First-principles data

LDA run on NaHg2GaS4 (I-42m) finished: volume per atom = 23.4 A^3/atom
DD-RSH-CAM+SOC run on Mg2Al2S3Te2 (P-3m1), at 1.5 GPa finished: calculated E_gap = 2.95 eV